Calculated properties

DFT (r2SCAN) run on Au [#225], under (111)[112̄] shear, all other stress components relaxed finished: d_min(Au–Au) at peak stress (neighbor pairs of the unstrained lattice) = 2.88 angstrom, largest separation of initially neighboring gold atoms at the highest stress reached = 3.04 angstrom